Crystal	Space group	System	Functional	Remark	Result
SnNi4Sr2Sb3	P-4m2, tetragonal	Sn_Ni^{0} (site 1 of 3), 30-atom cell, from the pure elements	r2SCAN meta-GGA	-	defect formation energy 1.4 eV
L12 AgPt3	-	Y_Ag, 1 in 8	r2SCAN meta-GGA	-	DOS within ~0.4 eV of EF 0.825 states/eV per atom
VRhAs	Pnma	(100) surface, 6.0 Å film	r2SCAN meta-GGA	doubtful: this method may have relaxed the cell to another structure than the given one	DOS within ~0.2 eV of EF 0.512 states/eV per atom; spin polarisation near the Fermi level 20.25 %; largest local spin magnetic moment μ_spin 1.984 μB
In2Ga3As2Sb3	Imm2	-	PET-OMAD-S+D3(BJ) (machine-learned potential)	-	formation enthalpy -0.1 eV/atom
AgAl3	P4/nmm	(101) surface, 11.3 Å film	HSE06 hybrid DFT	-	vacuum work function 4.2 eV
Hf4NbN4	I4/m	neutral Nb-on-Hf antisite, 36-atom cell	r2SCAN meta-GGA	-	average outward relaxation of the first-neighbor shell around the defect 0.016 Å; maximum atomic displacement in the host lattice 0.035 Å
alpha-Bi2Se3	-	Al substituting for Bi, 1 in 14	r2SCAN+rVV10	-	a 4.111 Å; c 29.27 Å; average nearest-neighbor distance at the 6-coordinate dopant site 2.633 Å; volumetric strain based on volume per atom -1.637 %
Zn2Ni9Ta	P4/mmm, tetragonal	Ga_Zn, 1 in 8	SOGGA	-	DOS within ~0.4 eV of EF 0.966 states/eV per atom; spin polarisation near the Fermi level -26.39 %; net spin magnetization integrated over the cell 6.637 μB; largest local spin magnetic moment μ_spin 0.376 μB